Computed values

We ran a mean-field microkinetic model on r2SCAN+rVV10//rev-vdW-DF2 (worse than guessing on published processes) on thermal ALD of NiSi on Ni/Si-terminated NiSi(010) (axes b < a < c) from NiCp2, then SiH2Cl2 (doses: 10 Pa for 2 s then 100 Pa for 10 s, with 5 s purges) (remark: this model missed its lab check; growth from the precursor alone may be false; the model has no sink for the precursor's carbon, so any that stays limits growth; some by-products' volatility is assumed; no growth of NiSi, with solid SiC favoured; that may be false, as this functional puts deposition too far uphill) and found that its net Ni deposition per ALD cycle at 200 °C is 0.00 atoms/nm², its net Si deposition per ALD cycle at 200 °C is 0.00 atoms/nm², its net Ni deposition per ALD cycle at 300 °C is 0.00 atoms/nm², its net Si deposition per ALD cycle at 300 °C is 0.0060 atoms/nm², its net Ni deposition per ALD cycle at 400 °C is 0.00 atoms/nm² and its net Si deposition per ALD cycle at 400 °C is 0.0050 atoms/nm². We ran a mean-field microkinetic model on RPBE//rev-vdW-DF2 (worse than guessing on published processes) on thermally driven ALD of Ni on Ni(111) with nickel 2,4-pentanedionate, Ni(C5H7O2)2, followed by HCHO (doses: 10 Pa for 2 s then 100 Pa for 10 s, with 5 s purges, acac: acetylacetonate) (remark: this model missed its lab check; the model has no sink for the precursor's carbon, so any that stays limits growth; no growth of Ni, with solid C favoured; that may be false, as this functional puts deposition too far uphill) and found that its net Ni deposition per ALD cycle at 100 °C is 0.00 atoms/nm².